Simulation summary

Crystal; Space group; Theory; L* (CIELAB colour); CIELAB red-green coordinate a*; CIE b*; C*ab
RbBi2F8; #12; r2SCAN; 30; -1; 2; 2
SrIr2Zn; #166; r2SCAN; 71; 6; 1; 6
ZrTaSn; #129; r2SCAN; 77; -3; 3; 4
CaHfZn; P4/nmm; r2SCAN; 77; 3; 2; 4
NbNiRu; #38; r2SCAN; 83; 1; 0.00; 1
La4CoInBi; #63; r2SCAN; 73; 1; 5; 5
ZrPd7Sn2; #139; r2SCAN; 84; -1; 3; 3
Ba2InSn3; #8; r2SCAN; 73; -1; -3; 3
Sr3PdAs4; Immm; r2SCAN+rVV10; 64; 2; -1; 2
MoIrGa; #107; r2SCAN; 79; 3; -1; 3
Ca2ZnSn; Amm2; r2SCAN; 70; 6; 0.00; 6
BaSrAl; #107; r2SCAN; 78; 0.00; 10; 10